Computed values

Calculations on orthorhombic cesium copper cadmium telluride CsCuCd2Te3 (Ama2) (compare: mixture) with RPBE yield a volume in RPBE of 37.65 Å³ per atom and a formation energy in RPBE of -0.523 eV per atom. With RPBE, we obtain for half-Heusler YNiBi (compare: mixture) a volume in RPBE of 23.48 Å³ per atom and a formation energy in RPBE of -0.660 eV per atom. With RPBE, we obtain for tetragonal intermetallic Mg2PdIn2 (P4/mmm) (compare: mixture) a volume in RPBE of 22.08 Å³ per atom and a formation energy in RPBE of -0.333 eV per atom. Calculations on Li2CaF4 (I4/mmm) (compare: mixture) with RPBE yield a volume in RPBE of 11.71 Å³ per atom and a formation energy in RPBE of -3.224 eV per atom. With RPBE, we obtain for rhombohedral intermetallic HfMo8Ga (R-3m) (compare: mixture) a volume in RPBE of 16.39 Å³ per atom and a formation energy in RPBE of -0.037 eV per atom. With RPBE, we obtain for cubic magnesium nickel phosphide Mg6Ni16P7 (Fm-3m) (compare: mixture) a volume in RPBE of 12.41 Å³ per atom and a formation energy in RPBE of -0.483 eV per atom. Calculations on CaMgPb2 (Fm-3m) (compare: mixture) with RPBE yield a volume in RPBE of 29.65 Å³ per atom and a formation energy in RPBE of -0.262 eV per atom. Calculations on orthorhombic intermetallic WTcIr2 (Pmm2) (compare: structure) with RPBE yield a volume in RPBE of 14.91 Å³ per atom and a formation energy in RPBE of -0.329 eV per atom.